First-principles data

Compound  Symmetry  System  Functional  Remark  Formation energy [eV per atom]
rhombohedral MgCd4Se5  R3m  -  SCAN+rVV10  doubtful: it includes the strain energy of another functional's geometry  -0.8
orthorhombic SnGeO4  Pmmm  -  PBEsol  -  -1.7
LiCuAl2O4  R-3m  2 + 2 superlattice  MACE-MPA-0 (machine-learned potential)  -  -2.4
trigonal HfMoN2  P312  -  PET-OMat-S (machine-learned potential)  -  -1.0
cubic CoIn4  Pm-3m  -  HSE06  doubtful: it includes the strain energy of another functional's geometry  0.2
tetragonal CaRuIrAs2  I-4m2  -  LDA  -  -0.6
orthorhombic SrAg2SnGe  Imm2  -  optB88-vdW  doubtful: it includes the strain energy of another functional's geometry  -0.3
triclinic Al2TeSeAt2  P-1  -  LDA  -  -0.6